The nitrogen vacancy in β-Si3N4 (charge 0, spin 1/2, on the N site with 3 Si at a mean 1.73 Å, about Cs symmetry, nucleus: N with 3 Si at 1.73 Å, 1.73 Å from the atom with the most spin) was studied in HSE, where its isotropic part of the nitrogen-14 hyperfine tensor equals 29.1 MHz, its b(¹⁴N) in A∥ = a + 2b equals 3.57 MHz, its ¹⁴N nuclear quadrupole coupling constant equals -2.19 MHz, its η equals 0.09, its Voronoi spin population of the atom equals 0.073 electrons and its PAW-sphere s spin population of the atom equals 0.010 electrons. an O vacancy holding two H in amorphous In-Ga-Zn oxide (In:Ga:Zn = 2:1:1) (mean over sites) was studied in DD-PBE0 (remark: a learned potential made the glass; not checked against measurements), where its lowest barrier for a single H hop between metal atoms, charge state 0 equals 0.55 eV and its lowest energy barrier for converting two metal-bonded hydrogen atoms into one metal-bonded hydrogen and a hydroxyl group in a single hop (charge state 0) equals 1.03 eV.